monoclinic (P21/c) HfO2 with Sn on 18.8% of the cation sites, stress-free, one quasi-random Hf26Sn6O64 cell by r2SCAN+rVV10 (remark: not checked against measurements) -> Hill-averaged bulk modulus 181 GPa, VRH shear modulus 82 GPa
bare Mo(110), reaction [O]* + MoCp2H2 → H* + [O]MoH(C5H5)2 (MoCp2H2 = bis(cyclopentadienyl)dihydridomolybdenum) at a full inhibitor layer of acetic acid (bound by AcOH → C2H3O* + O* + ½ H2; 3.9 per nm²), less one molecule per cell,, 1.54 nm² cell by rev-vdW-DF2//r2SCAN+rVV10 (remark: not checked against measurements; a spectator ligand has slipped on or left its metal; from a constrained structure, not a true saddle) -> transition-state level, with the zero of energy at the separated reactants -0.68 eV, surface reaction barrier starting from the adsorbed state 0.31 eV